compound; symmetry; method; result; experiment
tetragonal Mo4AlB3 (molybdenum aluminum boride); I4/mcm, no. 140; GGA-PBE; net moment 0.0 μB per atom; -
K2NaInBi2; Pmc21; r²SCAN+rVV10; volume 34 Å³ per atom; -
Cs2KP; P63/mmc; r²SCAN; net moment 0.0 μB per atom; -
trigonal BeSb2 (beryllium antimonide); P-3m1, no. 164; r²SCAN; "density 5.35 g/cm³; cohesive energy 2.87 eV/atom; states at Fermi level 0.161 per eV per atom"; -
YBO3; Cm; the learned potential PET-MAD, at its own relaxed structure and not DFT's; "volume, as a learned potential alone relaxes it 10.77 Å³ per atom; formation energy, as a learned potential alone relaxes it -3.305 eV per atom; energy above rivals, as a learned potential alone relaxes it 81 meV per atom"; -
Cs3Rb3Au2(N3)4; C2/m; r²SCAN+rVV10; energy above competing phases 30 meV/atom; -
tetragonal BCsS4Si; I-4, no. 82; r²SCAN; volume 27 Å³ per atom; -
hexagonal LiScGe (lithium scandium germanide); P-62m, no. 189; r²SCAN; net moment 0.0 μB per atom; -
trigonal sodium rhenate(VII) (NaReO4); P3_121, no. 152; r²SCAN; energy of formation -1.9 eV per atom; NaReO4 (I41/a): formation enthalpy -249.4 kcal/mol (298 K)
cubic metallic rhodium (Rh); Fm-3m, no. 225; r²SCAN; "density 12.46 g/cm³; energy above competing phases 0 meV/atom; cohesive energy 5.44 eV/atom; states at Fermi level 1.24 per eV per atom"; density 12.4 g/cm³ (fcc, 298 K), cohesive energy 5.75 eV per atom (0 K)
tetragonal intermetallic Zr2Hg; I4/mmm, no. 139; r²SCAN; volume 22 Å³ per atom; -
orthorhombic BaLaFe3O7 (barium lanthanum iron oxide); Cmm2, no. 35; r²SCAN+U; "largest atomic moment 3.74 μB; magnetisation 0.00 T; lead of parallel spins over the best other order -174 meV per magnetic atom"; -
hexagonal antiperovskite Ba3NSb; -; r²SCAN+rVV10; energy of formation -1.1 eV per atom; -
monoclinic Na4CaMo2S6 (sodium calcium molybdenum sulfide); C2/m, no. 12; r²SCAN; "density 2.95 g/cm³; cohesive energy 3.96 eV/atom"; -
cubic intermetallic FrCs2Bi; Fm-3m, no. 225; r²SCAN+rVV10; volume 50 Å³ per atom; -
rhombohedral intermetallic La2Ir7; R-3m, no. 166; r²SCAN; net moment 0.0 μB per atom; -